First-principles data

## Cu3Au-type Ni$_3$Pt, rhodium substitutional on platinum, sublattice concentration 1/8
GGA-PBEsol results
remark: doubtful
total magnetization of the cell: 19.64 μB

## defect antifluorite CoLi$_6$O$_4$, sulfur substitutional on oxygen, sublattice concentration 1/16
r2SCAN+rVV10 results
total magnetization of the cell: 12 μB
maximum local spin moment: 2.482 μB

## CoCuF6 [R-3], Ni substituting for Co, 1 in 4
r2SCAN+rVV10 results
remark: doubtful
total magnetization of the cell: 14.99 μB
maximum local spin moment: 3.212 μB

## orthorhombic FNbO$_4$Zr [P222$_1$, #17], lanthanum substitutional on zirconium, sublattice concentration 1/4
r2SCAN0 results
remark: doubtful
total magnetization of the cell: 0.500 μB
maximum local spin moment: 0.088 μB

## MgO [Fm-3m], As substituting for Mg, 1 in 27
PBEsol+SOC results
remark: doubtful
total magnetization of the cell: 0.395 μB
maximum local spin moment: 0.131 μB
magnitude of the largest atomic orbital magnetic moment: 0.187 μB

## akimotoite (MgSiO3) [R-3], In substituting for Si, 1 in 8
r²SCAN results
total magnetization of the cell: 1 μB
maximum local spin moment: 0.091 μB

## rhombohedral LuO$_3$Y [R-3, #148], strontium substitutional on yttrium, sublattice concentration 1/6
r2SCAN+D3(BJ) results
total magnetization of the cell: 1 μB
maximum local spin moment: 0.148 μB

## In2GaP2As [Cm], neutral In vacancy (site 4 of 4), 36-atom cell
r2SCAN+D4 results
remark: doubtful: the moment doesn't fit the electron count, so bands are partly filled on this k-mesh
total magnetization of the cell: 0.626 μB
maximum local spin moment: 0.409 μB

## monoclinic ordered AgInS$_{1.5}$Te$_{0.5}$ [C2, #5], arsenic substitutional on sulfur (site 2 of 2), sublattice concentration 1/12
r2SCAN+rVV10 results
total magnetization of the cell: 1 μB
maximum local spin moment: 0.321 μB

## trigonal cesium nitrite [P3$_1$21, #152], radium substitutional on cesium, sublattice concentration 1/9
GGA-PBEsol results
total magnetization of the cell: 1 μB
maximum local spin moment: 0.054 μB

## monoclinic Mg$_2$O$_3$V [C2/m, #12], neutral magnesium-on-vanadium antisite, calculated in a cell of 48 atoms
GGA-PBEsol results
total magnetization of the cell: 1 μB
maximum local spin moment: 1.985 μB

## CaSnO3 [R-3], Mo substituting for Ca, 1 in 8
DFT-LDA results
remark: doubtful: the run may have ended in a false, metastable or unconverged electronic or spin state
total magnetization of the cell: 0.000 μB
maximum local spin moment: 0.000 μB

## wolframite-type nickel molybdate [P2/c, #13], rhodium substitutional on nickel, sublattice concentration 1/4
r²SCAN results
remark: not the ground state
total magnetization of the cell: 5 μB
maximum local spin moment: 1.619 μB

## CaBi2ZrO6 [R3], neutral Bi vacancy (site 1 of 2), 30-atom cell
mBEEF results
total magnetization of the cell: 1 μB
maximum local spin moment: 0.299 μB

## tetragonal CuO$_4$Rh$_2$, selenium substitutional on oxygen, sublattice concentration 1/16
HISS results
total magnetization of the cell: 4 μB
maximum local spin moment: 0.812 μB

## monoclinic F$_5$MnSc [C2/c, #15], neutral interstitial copper, calculated in a cell of 28 atoms
optPBE-vdW results
total magnetization of the cell: 19 μB
maximum local spin moment: 4.578 μB

## GeSb2Te4 [R3m], Mn substituting for Sb (site 2 of 2), 1 in 8
DFT-LDA results
remark: doubtful: the moment doesn't fit the electron count, so bands are partly filled on this k-mesh
total magnetization of the cell: 4.797 μB
maximum local spin moment: 4.051 μB

## orthorhombic NbO$_5$V [Pnma, #62], manganese substitutional on niobium, sublattice concentration 1/4
GGA-PBEsol results
total magnetization of the cell: 2 μB
maximum local spin moment: 1.684 μB

## kaliochalcite (Cu$_2$H$_3$KO$_{10}$S$_2$), neutral missing oxygen atom (site 4 of 4), calculated in a cell of 36 atoms
r2SCAN+D4 results
total magnetization of the cell: 4 μB
maximum local spin moment: 0.734 μB

## CaMg2Ti2O7 [Imm2], neutral O vacancy (site 4 of 4), 24-atom cell
GGA-PBEsol results
remark: doubtful: the moment doesn't fit the electron count, so bands are partly filled on this k-mesh
total magnetization of the cell: 1.75 μB
maximum local spin moment: 0.405 μB

## tetragonal Co$_2$GaSc$_3$ [P4/mmm, #123], neutral missing scandium atom (13-fold site), calculated in a cell of 24 atoms
r²SCAN results
remark: doubtful
total magnetization of the cell: 2.957 μB

## LiNbO2 [P63/mmc], Ni substituting for Li, 1 in 8
r²SCAN results
total magnetization of the cell: 0.999 μB
maximum local spin moment: 1.102 μB

## ZIS, cadmium substitutional on indium (4-fold site) in a sheet, sublattice concentration 1/8
r²SCAN results
remark: doubtful: the moment doesn't fit the electron count, so bands are partly filled on this k-mesh
total magnetization of the cell: 0.556 μB
maximum local spin moment: 0.092 μB

## famatinite-type In$_{0.25}$Ga$_{0.75}$P, neutral missing indium atom, calculated in a cell of 32 atoms
GGA-PBEsol results
remark: doubtful
total magnetization of the cell: 0.162 μB
maximum local spin moment: 0.014 μB

## trigonal HfS$_4$Se$_2$Zr$_2$ [P3m1, #156], vanadium substitutional on hafnium, sublattice concentration 1/4
r2SCAN+D3(BJ) results
total magnetization of the cell: 1 μB
maximum local spin moment: 1.450 μB

## hexagonal Au$_2$Nb [P6/mmm, #191], manganese substitutional on gold, sublattice concentration 1/18
HSE results
remark: doubtful
total magnetization of the cell: 3.085 μB

## orthorhombic CoO$_8$Sr$_4$Ti [Cmmm, #65], sulfur substitutional on oxygen (next to 1 Co), sublattice concentration 1/16
r2SCAN+rVV10 results
total magnetization of the cell: 2 μB
maximum local spin moment: 0.823 μB

## cubic Cs$_2$H$_6$IrK [Fm-3m, #225], neutral missing cesium atom, calculated in a cell of 40 atoms
r²SCAN results
total magnetization of the cell: 0.999 μB
maximum local spin moment: 0.248 μB

## chalcopyrite MgSiAs2 [I-42d], Pt substituting for Si, 1 in 16
vdW-DF2 results
total magnetization of the cell: 1.998 μB
maximum local spin moment: 0.500 μB

## AgBC4N4 [P-43m], Hf substituting for Ag, 1 in 4
AM05 results
total magnetization of the cell: 0.998 μB
maximum local spin moment: 0.355 μB

## CuC2NH2Br, Te substituting for Br in a sheet, 25% Te
DFT-LDA results
remark: doubtful
total magnetization of the cell: 0.333 μB
maximum local spin moment: 0.068 μB

## trigonal Ba$_3$Fe$_2$HfO$_9$ [P-3m1, #164], neutral missing barium atom (site 2 of 2), calculated in a cell of 30 atoms
BLYP results
total magnetization of the cell: 14 μB
maximum local spin moment: 3.054 μB